Simulation summary

At the MACE-MPA-0 (machine-learned potential) level, calcium magnesium hafnium carbide (CaMg₂Hf₉C₃) (No. 164) shows a lowest optical phonon frequency at Γ (imaginary shown as negative) of 51.25 cm^-1.
At the PET-OMat-S (machine-learned potential) level, intermetallic SrAg₂Al₃ (No. 191) shows a lowest optical phonon frequency at Γ (imaginary shown as negative) of 87.34 cm^-1.
At the r²SCAN level, high-temperature La₂WO₆ (-1.5% biaxial strain in the (001) plane) shows a lowest optical phonon frequency at Γ (imaginary shown as negative) of 39.56 cm^-1, a mean high-frequency relative permittivity of 4.337 and a directionally averaged long-wavelength refractive index of 2.083.
According to SevenNet-0 (machine-learned potential), sodium lanthanum yttrium sulfide (Na₂LaYS₄) (No. 10) has a lowest optical phonon frequency at Γ (imaginary shown as negative) of 64.49 cm^-1.
At the MACE-MPA-0 (machine-learned potential) level, intermetallic MgScIr₄ (No. 216) shows a lowest optical phonon frequency at Γ (imaginary shown as negative) of 22.85 cm^-1.
At the PBEsol level, yttrium nickel tin germanide (Y₂Ni₃SnGe₄) (No. 115) shows a lowest optical phonon frequency at Γ (imaginary shown as negative) of 36.89 cm^-1.
According to PBEsol, BaCaPCl (No. 160) has a lowest optical phonon frequency at Γ (imaginary shown as negative) of 88.01 cm^-1, a mean high-frequency relative permittivity of 5.900 and a directionally averaged long-wavelength refractive index of 2.429.
At the PBEsol level, Ti3SbTe6 (R-3) shows a lowest optical phonon frequency at Γ (imaginary shown as negative) of 43.87 cm^-1.
At the HSE06+D3 level, COSe (No. 160) (+4.5% biaxial strain in the (10-10) plane, other dimensions held) shows a lowest optical phonon frequency at Γ (imaginary shown as negative) of 61.65 cm^-1.
According to SevenNet-0 (machine-learned potential), Fe2Co3Pt4 (C2/m) has a lowest optical phonon frequency at Γ (imaginary shown as negative) of 60.35 cm^-1.
According to MACE-MPA-0 (machine-learned potential), zirconium tantalum oxide (ZrTa₃O₆) (No. 148) has a lowest optical phonon frequency at Γ (imaginary shown as negative) of 55.09 cm^-1.
At the PET-OMat-S (machine-learned potential) level, MgHg₄SeTe₄ (No. 44) shows a lowest optical phonon frequency at Γ (imaginary shown as negative) of 22.06 cm^-1.
According to PBEsol, KAu3S2 (R-3m) has a lowest optical phonon frequency at Γ (imaginary shown as negative) of 71.84 cm^-1.
At the PET-OMat-S (machine-learned potential) level, Mo3Al (Fm-3m) shows a lowest optical phonon frequency at Γ (imaginary shown as negative) of 161.8 cm^-1.
According to PBEsol, Co6PtGe4 (P3m1) has a lowest optical phonon frequency at Γ (imaginary shown as negative) of 51.07 cm^-1.
At the PET-OMat-S (machine-learned potential) level, Cd₄Sn₄Se₇Te (No. 25) shows a lowest optical phonon frequency at Γ (imaginary shown as negative) of -48.13 cm^-1.
At the PET-OMat-S (machine-learned potential) level, HgCdSTe (No. 160) (-2% biaxial strain in the (0001) plane) shows a lowest optical phonon frequency at Γ (imaginary shown as negative) of 20.21 cm^-1.
According to PBEsol, niobium palladium sulfide (Nb₂PdS₄) (No. 12) has a lowest optical phonon frequency at Γ (imaginary shown as negative) of 96.80 cm^-1.
At the MACE-MPA-0 (machine-learned potential) level, LaInGeN₂O₂ (No. 156) shows a lowest optical phonon frequency at Γ (imaginary shown as negative) of 79.49 cm^-1.
According to MACE-MPA-0 (machine-learned potential), HfTiSi4C6 (Cm) has a lowest optical phonon frequency at Γ (imaginary shown as negative) of 104.4 cm^-1.
According to PET-OMat-S (machine-learned potential), intermetallic Nb₂PtAg₃ (No. 25) has a lowest optical phonon frequency at Γ (imaginary shown as negative) of 47.27 cm^-1.
According to PET-OMAD-S (machine-learned potential), magnesium aluminum selenide (Mg₃Al₂Se₆) (No. 146) has a lowest optical phonon frequency at Γ (imaginary shown as negative) of 52.48 cm^-1.
At the PET-OMAD-S (machine-learned potential) level, intermetallic BaZnAlGa₂ (No. 44) shows a lowest optical phonon frequency at Γ (imaginary shown as negative) of 72.83 cm^-1.
According to SOGGA, Cd₅HgSe₄Te₂ (No. 156) has a lowest optical phonon frequency at Γ (imaginary shown as negative) of 18.68 cm^-1.